formula, space group, method, result
Sn3CuBa2, Fmmm, DFT-r2SCAN, Sn 5p PDOS per atom integrated over occupied states 3.4; mean energy of the filled tin 5p states measured from the Fermi level -2.08 eV
RuScY, I4mm, DFT-r2SCAN, Y 4d PDOS per atom integrated over occupied states 2.1; mean energy of the filled yttrium 4d states measured from the Fermi level -1.80 eV; Sc 3d PDOS per atom integrated over occupied states 1.7; mean energy of the filled scandium 3d states measured from the Fermi level -1.75 eV; Ru 4d PDOS per atom integrated over occupied states 7.5; mean energy of the filled ruthenium 4d states measured from the Fermi level -2.13 eV
AmCs3O2Cl4, C2/c, r2SCAN+rVV10, Cs 5p PDOS per atom integrated over occupied states 6.0; VBM-referenced center of mass of the occupied Cs 5p partial DOS -7.44 eV; Am 6d PDOS per atom integrated over occupied states 1.5; VBM-referenced center of mass of the occupied Am 6d partial DOS -3.69 eV; Am 5f PDOS per atom integrated over occupied states 6.1; VBM-referenced center of mass of the occupied Am 5f partial DOS -1.43 eV
CoLaGeSi, P21/m, DFT-r2SCAN, Ge 4s PDOS per atom integrated over occupied states 1.4; mean energy of the filled germanium 4s states measured from the Fermi level -8.57 eV; Ge 4p PDOS per atom integrated over occupied states 2.8; mean energy of the filled germanium 4p states measured from the Fermi level -2.81 eV; Si 3p PDOS per atom integrated over occupied states 2.9; mean energy of the filled silicon 3p states measured from the Fermi level -3.63 eV
AuAsTe4, C2/m, r2SCAN+rVV10, Au 5d PDOS per atom integrated over occupied states 9.5; mean energy of the filled gold 5d states measured from the Fermi level -4.94 eV; As 4s PDOS per atom integrated over occupied states 1.9; mean energy of the filled arsenic 4s states measured from the Fermi level -10.89 eV; As 4p PDOS per atom integrated over occupied states 3.2; mean energy of the filled arsenic 4p states measured from the Fermi level -3.96 eV
InCuRbBr6, P1, r2SCAN+U+rVV10, Rb 4p PDOS per atom integrated over occupied states 6.0; VBM-referenced center of mass of the occupied Rb 4p partial DOS -9.41 eV; Cu 3d PDOS per atom integrated over occupied states 9.5; VBM-referenced center of mass of the occupied Cu 3d partial DOS -3.29 eV; In 5s PDOS per atom integrated over occupied states 0.9; VBM-referenced center of mass of the occupied In 5s partial DOS -5.85 eV
Ga3CuRh4La2, P-4m2, DFT-r2SCAN, La 5d PDOS per atom integrated over occupied states 1.9; mean energy of the filled lanthanum 5d states measured from the Fermi level -2.66 eV; La 4f PDOS per atom integrated over occupied states 0.2; mean energy of the filled lanthanum 4f states measured from the Fermi level -1.78 eV; Rh 4d PDOS per atom integrated over occupied states 8.4; mean energy of the filled rhodium 4d states measured from the Fermi level -2.32 eV
HfCs2SeS2, Cmcm, r2SCAN+rVV10, Cs 5p PDOS per atom integrated over occupied states 6.0; VBM-referenced center of mass of the occupied Cs 5p partial DOS -7.89 eV; Hf 5d PDOS per atom integrated over occupied states 2.7; Se 4p PDOS per atom integrated over occupied states 4.9; VBM-referenced center of mass of the occupied Se 4p partial DOS -1.00 eV; S 3p PDOS per atom integrated over occupied states 4.9
SnZr4N2S, P-6m2, DFT-r2SCAN, Zr 4d PDOS per atom integrated over occupied states 2.8; mean energy of the filled zirconium 4d states measured from the Fermi level -3.35 eV; Sn 5s PDOS per atom integrated over occupied states 1.4; mean energy of the filled tin 5s states measured from the Fermi level -7.94 eV; Sn 5p PDOS per atom integrated over occupied states 2.8; mean energy of the filled tin 5p states measured from the Fermi level -3.29 eV
4Hb-tantalum diselenide, P63/mmc, r2SCAN+rVV10, Ta 5d PDOS per atom integrated over occupied states 3.9; Se 4p PDOS per atom integrated over occupied states 4.3; mean energy of the filled selenium 4p states measured from the Fermi level -3.53 eV
Lu2PbF8, C2/m, DFT-r2SCAN, Lu 4f PDOS per atom integrated over occupied states 14; VBM-referenced center of mass of the occupied Lu 4f partial DOS -0.52 eV; F 2p PDOS per atom integrated over occupied states 5.6; VBM-referenced center of mass of the occupied F 2p partial DOS -2.19 eV
HfBaOS2, P4/mmm, DFT-r2SCAN, S 3p PDOS per atom integrated over occupied states 5.0; VBM-referenced center of mass of the occupied S 3p partial DOS -1.72 eV
Ag3Au3Ga2, Cmcm, DFT-r2SCAN, Ag 4d PDOS per atom integrated over occupied states 9.8; mean energy of the filled silver 4d states measured from the Fermi level -4.77 eV; Au 5d PDOS per atom integrated over occupied states 9.7; mean energy of the filled gold 5d states measured from the Fermi level -4.90 eV; Ga 4s PDOS per atom integrated over occupied states 1.4; mean energy of the filled gallium 4s states measured from the Fermi level -6.63 eV
BiAsS3, Pnma, r2SCAN+rVV10, S 3p PDOS per atom integrated over occupied states 4.5; VBM-referenced center of mass of the occupied S 3p partial DOS -2.67 eV
Ti2V3B6, Cmmm, DFT-r2SCAN, Ti 3d PDOS per atom integrated over occupied states 2.9; mean energy of the filled titanium 3d states measured from the Fermi level -2.31 eV; V 3d PDOS per atom integrated over occupied states 3.9; mean energy of the filled vanadium 3d states measured from the Fermi level -2.28 eV; B 2p PDOS per atom integrated over occupied states 2.6; mean energy of the filled boron 2p states measured from the Fermi level -4.55 eV
AlPd4Mn3, I4/mmm, DFT-r2SCAN, Mn 3d PDOS per atom integrated over occupied states 5.4; mean energy of the filled manganese 3d states measured from the Fermi level -3.46 eV; Pd 4d PDOS per atom integrated over occupied states 9.4; mean energy of the filled palladium 4d states measured from the Fermi level -3.64 eV; Al 3p PDOS per atom integrated over occupied states 2.4; mean energy of the filled aluminum 3p states measured from the Fermi level -3.86 eV
GaInCu2Pd2Hf2, P-4m2, DFT-r2SCAN, In 5s PDOS per atom integrated over occupied states 1.1; mean energy of the filled indium 5s states measured from the Fermi level -6.67 eV; In 5p PDOS per atom integrated over occupied states 2.6; mean energy of the filled indium 5p states measured from the Fermi level -3.22 eV; Ga 4s PDOS per atom integrated over occupied states 1.1; mean energy of the filled gallium 4s states measured from the Fermi level -7.17 eV
Co3Nb3C, Fd-3m, DFT-r2SCAN, Nb 4d PDOS per atom integrated over occupied states 4.2; mean energy of the filled niobium 4d states measured from the Fermi level -2.79 eV; Co 3d PDOS per atom integrated over occupied states 7.7; mean energy of the filled cobalt 3d states measured from the Fermi level -2.69 eV; C 2p PDOS per atom integrated over occupied states 3.2; mean energy of the filled carbon 2p states measured from the Fermi level -4.45 eV
BiIn7Mg4, C2/m, DFT-r2SCAN, Bi 6p PDOS per atom integrated over occupied states 3.5; mean energy of the filled bismuth 6p states measured from the Fermi level -2.78 eV
SnIn4Ag2, Cm, DFT-r2SCAN, Ag 4d PDOS per atom integrated over occupied states 9.8; mean energy of the filled silver 4d states measured from the Fermi level -5.23 eV; In 5s PDOS per atom integrated over occupied states 1.3; mean energy of the filled indium 5s states measured from the Fermi level -4.98 eV; In 5p PDOS per atom integrated over occupied states 1.9; mean energy of the filled indium 5p states measured from the Fermi level -3.23 eV
AlNi3Y2, P63/mmc, DFT-r2SCAN, Y 4d PDOS per atom integrated over occupied states 2.3; mean energy of the filled yttrium 4d states measured from the Fermi level -2.35 eV; Ni 3d PDOS per atom integrated over occupied states 8.8; mean energy of the filled nickel 3d states measured from the Fermi level -1.97 eV; Al 3p PDOS per atom integrated over occupied states 2.5; mean energy of the filled aluminum 3p states measured from the Fermi level -2.83 eV
CaLaBi, I4/mmm, r2SCAN+rVV10, La 5d PDOS per atom integrated over occupied states 2.4; mean energy of the filled lanthanum 5d states measured from the Fermi level -1.48 eV; La 4f PDOS per atom integrated over occupied states 0.2; mean energy of the filled lanthanum 4f states measured from the Fermi level -1.10 eV; Bi 6s PDOS per atom integrated over occupied states 1.7; mean energy of the filled bismuth 6s states measured from the Fermi level -10.87 eV
Ce2Rb5Cl12, C2/m, r2SCAN+U, Rb 4p PDOS per atom integrated over occupied states 6.0; mean energy of the filled rubidium 4p states measured from the Fermi level -9.73 eV; Ce 5d PDOS per atom integrated over occupied states 1.8; Ce 4f PDOS per atom integrated over occupied states 1.0; mean energy of the filled cerium 4f states measured from the Fermi level -0.80 eV; Cl 3p PDOS per atom integrated over occupied states 5.5
TmTc2, P63/mmc, DFT-r2SCAN, Tm 5d PDOS per atom integrated over occupied states 2.1; mean energy of the filled thulium 5d states measured from the Fermi level -2.13 eV; Tc 4d PDOS per atom integrated over occupied states 6.1; mean energy of the filled technetium 4d states measured from the Fermi level -2.47 eV
Zn11AuHf, C2/m, DFT-r2SCAN, Hf 5d PDOS per atom integrated over occupied states 3.9; mean energy of the filled hafnium 5d states measured from the Fermi level -2.04 eV; Au 5d PDOS per atom integrated over occupied states 9.7; mean energy of the filled gold 5d states measured from the Fermi level -5.77 eV; Zn 3d PDOS per atom integrated over occupied states 10; mean energy of the filled zinc 3d states measured from the Fermi level -7.90 eV
Ga4Ag3MgLa2, P-4m2, DFT-r2SCAN, La 5d PDOS per atom integrated over occupied states 2.1; mean energy of the filled lanthanum 5d states measured from the Fermi level -1.96 eV; La 4f PDOS per atom integrated over occupied states 0.1; mean energy of the filled lanthanum 4f states measured from the Fermi level -1.41 eV; Ag 4d PDOS per atom integrated over occupied states 9.7; mean energy of the filled silver 4d states measured from the Fermi level -5.26 eV
Zn2Rh3Ru, P4/mmm, DFT-r2SCAN, Ru 4d PDOS per atom integrated over occupied states 7.1; mean energy of the filled ruthenium 4d states measured from the Fermi level -3.13 eV; Rh 4d PDOS per atom integrated over occupied states 8.5; mean energy of the filled rhodium 4d states measured from the Fermi level -2.60 eV; Zn 3d PDOS per atom integrated over occupied states 10; mean energy of the filled zinc 3d states measured from the Fermi level -7.12 eV
MnCrV6, Amm2, DFT-r2SCAN, V 3d PDOS per atom integrated over occupied states 4.0; mean energy of the filled vanadium 3d states measured from the Fermi level -1.58 eV; Cr 3d PDOS per atom integrated over occupied states 5.2; mean energy of the filled chromium 3d states measured from the Fermi level -1.64 eV; Mn 3d PDOS per atom integrated over occupied states 5.9; mean energy of the filled manganese 3d states measured from the Fermi level -2.03 eV
Ti5Sb3P, P63/mcm, DFT-r2SCAN, P 3p PDOS per atom integrated over occupied states 3.7; mean energy of the filled phosphorus 3p states measured from the Fermi level -4.68 eV
La3Ni4Zn7, C2/m, DFT-r2SCAN, La 5d PDOS per atom integrated over occupied states 2.9; mean energy of the filled lanthanum 5d states measured from the Fermi level -2.42 eV; La 4f PDOS per atom integrated over occupied states 0.2; mean energy of the filled lanthanum 4f states measured from the Fermi level -1.52 eV; Ni 3d PDOS per atom integrated over occupied states 9.0; mean energy of the filled nickel 3d states measured from the Fermi level -1.68 eV
PdV2C, R-3m, DFT-r2SCAN, V 3d PDOS per atom integrated over occupied states 3.8; mean energy of the filled vanadium 3d states measured from the Fermi level -2.72 eV; Pd 4d PDOS per atom integrated over occupied states 9.2; mean energy of the filled palladium 4d states measured from the Fermi level -3.45 eV; C 2p PDOS per atom integrated over occupied states 3.3; mean energy of the filled carbon 2p states measured from the Fermi level -4.84 eV
NiSr2Si2, C2/m, DFT-r2SCAN, Ni 3d PDOS per atom integrated over occupied states 8.9; mean energy of the filled nickel 3d states measured from the Fermi level -1.95 eV; Si 3p PDOS per atom integrated over occupied states 3.5; mean energy of the filled silicon 3p states measured from the Fermi level -2.28 eV